Computed values

* the reaction MoO(HCl)(NH)* → MoO(NH)* + HCl* on Mo/N-terminated β-Mo2N(001): RPBE//rev-vdW-DF2 (remark: this method puts whole depositions too far uphill) Δ_rE for separately adsorbed species 0.04 eV
* the aqueous cleavage of the Ge-Cl bond of Ge(OH)3-Cl by H3PO4, 3 further explicit waters, etchant at 1 mol/L, associative path: ωB97M-V/SMD//B3LYP-D4 (remark: this method missed its lab check) overall free-energy barrier ΔG‡ (25 °C, largest climb from the reactants or any earlier minimum) 26.9 kJ mol⁻¹, common logarithm of the transition-state theory (TST) rate per bond per second in 1 molar etchant at 25 °C 8.1, per-bond log_10(k_TST/L mol⁻¹ s⁻¹) at 25 °C in the dilute limit 8.1
* wurtzite CdSe (P63mc), As on Se's site: HSE06 (remark: this charge state isn't settled) d_min(As–Se), q = +3 2.44 Å, off-centre displacement of the As atom at charge +3 2.29 Å, d_min(As–Cd), q = 0 2.59 Å, off-centre displacement of the As atom at charge 0 0.06 Å
* isolated neutral Sr–Xe atom pair, lowest electronic state found, spin-unrestricted: scalar-relativistic ωB97M-V (remark: unlike r2SCAN's) N_α − N_β at R = 0.4 Å 0.00, N_α − N_β at R = 0.5 Å 2, N_α − N_β at R = 1.3 Å 2
* gas-phase ion-pair formation e⁻ + Mo(iPrCp) → Mo⁺ + iPrCp⁻ + e⁻: ωB97M-V//ωB97X-D3(BJ) (remark: not checked against measurements) thermochemical onset at 0 K 7.49 eV
* low-density non-crystalline InGaZnO4 (mass density 5.24 g/cm³), In atom (bonded to 5 O at 2.05 to 2.28 Å), defect-free, quenched sample 3: HSE06 on r2SCAN geometries (remark: such values missed their lab check, which had only other elements; a learned potential made the glass) QCC C_Q for In-115 219 MHz
* HCN* on Hf/N-terminated HfN(100): r2SCAN+rVV10//rev-vdW-DF2 (remark: the same calculation in rev-vdW-DF2 missed its lab check on binding energies; the program warned about an electronic state) harmonic Gibbs free energy of adsorption at 10 Pa and 200 °C -1.00 eV, harmonic Gibbs free energy of adsorption at 10 Pa and 300 °C -0.75 eV, harmonic Gibbs free energy of adsorption at 10 Pa and 400 °C -0.50 eV
* hexagonal Os (P63/mmc), interstitial H (H_i) diffusion, no tunneling, in the fastest direction, along [001]: r2SCAN + harmonic transition-state theory (remark: this method missed its lab check on activation energies) log10 diffusivity (m²/s, T = 100 °C) -13.1, log10 diffusivity (m²/s, T = 400 °C) -10.1, log10 diffusivity (m²/s, T = 800 °C) -8.7, diffusion E_a (local Arrhenius slope, 400 °C) 0.50 eV, log10 of the diffusion pre-exponential factor D_0 (m²/s) at 400 °C -6.3
* amorphous In-Ga-Zn-O (In:Ga:Zn = 10:1:1), O atom (neighbours In at 2.16 Å (which has 6 O), In at 2.19 Å (5 O), In at 2.21 Å (5 O), In at 2.41 Å (6 O); 1.77 Å from the defect) at an O vacancy (charge +2; the missing O was bonded to 3 In; nearest metals In at 1.7 Å, In at 2.3 Å, In at 2.4 Å, In at 3.1 Å and In at 3.3 Å): LAK with a full core hole on r2SCAN geometries (remark: such values missed their lab check; a learned potential made the glass; includes a lasting rearrangement of the glass) E_onset(with defect) − E_onset(without defect) for the same atom's O K-edge absorption 0.14 eV, shift of the intensity-weighted mean energy of the O K-edge absorption vs. the same atom with the defect absent -0.03 eV
* a C dangling bond (backed by three C, a C on a Si site of the top layer) near the interface of SiO2 on the polar faces of 4H-SiC (model 4), 0.9 Å into the 4H-SiC from interface 1, the Si face, (0001), of 4H-SiC against SiO2, total charge 0, reaction: C• + HCl → C-Cl + H: HISS (remark: one path at one site in one model; not checked against measurements) initial-state energy relative to the isolated neutral dangling bond and gas-phase HCl 0.94 eV, E_TS relative to neutral DB + HCl(g) 2.45 eV, formation energy of the final state from the neutral dangling bond and gas-phase HCl 2.12 eV, reaction energy ΔE_r with non-interacting reactants and non-interacting products 2.06 eV
* bare Cu(111), one impact of a neutral 25 eV Cl atom, incident along the normal, on a line that passes 0.71 Å from Cu at the top and 1.90 Å from Cu at the top, slab at 0 K, depths below the host's highest atom, negative above it: r2SCAN molecular dynamics (remark: one trajectory, not a mean) projectile depth d(t = 37 fs) -0.93 Å, projectile depth d(t = 48.5 fs) -1.40 Å, projectile depth d(t = 70.6 fs) -2.36 Å, projectile depth d(t = 94.6 fs) -3.20 Å, projectile depth d(t = 107.4 fs) -3.55 Å, projectile depth d(t = 134.7 fs) -4.16 Å
* CH3CH(CH3)CH(CH3)CH3* on Ru(0001): rev-vdW-DF2 (remark: this method missed its lab check) adsorption energy E_ads (negative = bound) -0.69 eV, energy of formation from CH4(g) and H2(g) 2.47 eV
* baddeleyite-type HfO2, Sn on the Hf site, neutral, 1e20 defects/cm³, axes a < b < c: r2SCAN + T-matrix and Boltzmann transport (remark: this method missed its lab check; the host's anharmonic force constants fit less well than usual) κ_ph (∥ a, 300 K) 12.5 W/(m K), κ_L along b at 300 K 13.8 W/(m K), lattice thermal conductivity perpendicular to the ab plane at 300 K 10.7 W/(m K)
* gas-phase dissociative ionization e⁻ + 2-C4F6 → CF3CC⁺ (rearranged) + CF3 + 2 e⁻, parent molecule: hexafluoro-2-butyne: PBE0-D3(BJ)//ωB97X-D3(BJ) thermochemical onset at 0 K 15.26 eV
* amorphous In-Ga-Zn-O (In:Ga:Zn = 1:3:2), Ga atom (bonded to 4 O; 3.72 Å from the defect) at interstitial H (charge -1; as H on metal; nearest metals Zn at 1.7 Å, Zn at 1.7 Å, Ga at 2.8 Å, Ga at 3.0 Å and Ga at 3.4 Å): r2SCAN (remark: such values missed their lab check; a learned potential made the glass; usually not the lowest form at this charge) ⁷¹Ga C_Q -6.8 MHz, η (EFG) 0.52
* Σ15 (5-12)[11-2] symmetric tilt grain boundary in fluorite NiSi2: r2SCAN (remark: not checked against measurements) W_sep (work of separation) 2.07 J m⁻²